## Ta3CN2 [Amm2, No. 38], +1.5% biaxial strain in the (010) plane, other dimensions held
PET-OMAD-S (machine-learned potential) results
energy relative to the unstrained cell: 10.82 meV/atom
mean in-plane stress, positive in tension: 9.766 GPa

## Ti4VCN4 [Immm, No. 71], +1.6% biaxial strain in the (001) plane
GFN1-xTB (tight binding) results
energy relative to the unstrained cell: 6.058 meV/atom
mean in-plane stress, positive in tension: 6.701 GPa

## orthorhombic plumbous chloride, +4.5% biaxial strain in the (001) plane
PET-OMat-S (machine-learned potential) results
energy relative to the unstrained cell: 12.58 meV/atom
mean in-plane stress, positive in tension: 1.437 GPa

## GaAl5As6 [Pmm2, No. 25], +3% biaxial strain in the (001) plane
GFN1-xTB (tight binding) results
energy relative to the unstrained cell: 8.669 meV/atom
mean in-plane stress, positive in tension: 2.003 GPa

## BiSb7Te12 [R3m, No. 160], +2% biaxial strain in the (0001) plane
PET-OMAD-S+D3(BJ) (machine-learned potential) results
energy relative to the unstrained cell: 3.246 meV/atom
mean in-plane stress, positive in tension: 0.782 GPa

## ScInAlN3 [I4mm, No. 107], +1.5% biaxial strain in the (001) plane, other dimensions held
DFT (PBEsol) results
energy relative to the unstrained cell: 6.576 meV/atom
mean in-plane stress, positive in tension: 6.303 GPa

## alpha-quartz silicon(IV) oxide, +1% uniaxial strain along [1-100]
rigid-ion Morse (force field) results
energy relative to the unstrained cell: 0.301 meV/atom
uniaxial stress, positive in tension: 0.720 GPa

## zinc-blende beryllium monoxide, -0.8% biaxial strain in the (111) plane
PET-OMat-S (machine-learned potential) results
energy relative to the unstrained cell: 1.377 meV/atom
mean in-plane stress, positive in tension: -4.081 GPa

## lead(II) tellurite [P2_1/m, No. 11], -2% uniaxial strain along [010]
SevenNet-0 (machine-learned potential) results
energy relative to the unstrained cell: 1.369 meV/atom
uniaxial stress, positive in tension: -1.229 GPa

## LiLaSb2 [P4/nmm, No. 129], -2.25% biaxial strain in the (001) plane
PET-MAD-S 1.6 (machine-learned potential) results
energy relative to the unstrained cell: 9.106 meV/atom
mean in-plane stress, positive in tension: -2.437 GPa

## ordered SnSe0.5Te0.5 [R-3m, No. 166], +4.5% shear strain between [1-100] and [0001]
PET-OMat-S (machine-learned potential) results
energy relative to the unstrained cell: 7.644 meV/atom
shear stress: 1.835 GPa

## Ti2NbC2N [I4mm, No. 107], -4.5% uniaxial strain along [100], other dimensions held
PET-OMAD-S (machine-learned potential) results
energy relative to the unstrained cell: 34.63 meV/atom
uniaxial stress, positive in tension: -25.66 GPa